compound, space group, system, observed, method, remark, heat of formation [eV atom⁻¹]
Al2AsNO8, P222, -, -, SevenNet-0+D3(BJ) (machine-learned potential), -, -1.3
TlInTe₃, No. 160, -, -, DFT (LDA), -, -0.2
ordered PtSSe₀.₅Te₀.₅, No. 156, -, -, DFT (LDA), doubtful: it includes the strain energy of another functional's geometry, 0.0
SnTeO₄, No. 65, -, -, DFT (r2SCAN), doubtful: it includes the strain energy of another functional's geometry, -1.3
CaCo₂P₂, No. 139, -, -, DFT-PBE, doubtful: it includes the strain energy of another functional's geometry, -0.9
NaInOS, No. 25, -, -, MACE-MPA-0 (machine-learned potential), -, -1.2
YTiCoNi, No. 26, -, -, PW91, doubtful: it includes the strain energy of another functional's geometry, -0.2
RuCoIrNiSi₈, No. 25, -, -, DFT (r2SCAN), doubtful: it includes the strain energy of another functional's geometry, -0.4
Cs₂RbSn₃I₉, No. 164, -, -, DFT-PBEsol, doubtful: it includes the strain energy of another functional's geometry, -1.1
Rb₂NbPAs, No. 71, -, -, DFT-PBE, doubtful: it includes the strain energy of another functional's geometry, 0.0
ScTa2Fe, P4/mmm, -, -, SevenNet-l3i5 (machine-learned potential), -, 0.0
NbWMoSi6, Imm2, -, -, MS2, doubtful: it includes the strain energy of another functional's geometry, -0.3
ZrWMo₂N₄, No. 164, -, -, DFT-PBEsol, -, -0.8
ordered Ba₀.₅Sr₀.₅NbO₃, No. 123, -, -, DFT-PBEsol, -, -3.0
MoRu₂Al, No. 225, -, -, DFT (LDA), -, -0.3
Ti3VO8, Cmmm, started as Cmmm (form 1), -, DFT-PBEsol, -, -2.9
CuAu-ordered In₀.₅Ga₀.₅Sb, -, -, -, PBE+D4, doubtful: it includes the strain energy of another functional's geometry, 0.0
YPdZnAl, No. 216, -, -, MACE-MPA-0 (machine-learned potential), -, -0.6
rock-salt AgCl, Fm-3m, -, formation enthalpy = -127.1 kJ/mol (298 K), DFT-PBE, -, -0.5
LiBaScTeO₆, No. 216, -, -, DFT (r2SCAN), doubtful, -2.1
VPt2S3Se3, P3m1, -, -, rev-vdW-DF2, -, -0.5
Ti₄MoN₅, No. 166, -, -, DFT-PBE, doubtful: it includes the strain energy of another functional's geometry, -1.4
BaCaNb2O6, Amm2, -, -, DFT-PBE, -, -2.8
Ni2Pd2GeSi3, Pm, -, -, LAK, doubtful: it includes the strain energy of another functional's geometry, -0.2